Calculated properties

SiH2I2 adsorbed on Ru/Si-terminated CsCl-type RuSi(110) precovered with 3.1 PF3 per nm², lateral cell area: 0.97 nm²; rev-vdW-DF2 (remark: it may split as it lands); shortest Si–Ru bond length between adsorbate and surface: 2.40 Å; shortest H–Ru bond length between adsorbate and surface: 1.65 Å; shortest I–Ru bond length between adsorbate and surface: 2.77 Å; length of the longest I-Si bond within the adsorbed species: 2.61 Å; length of the longest Si-H bond within the adsorbed species: 1.90 Å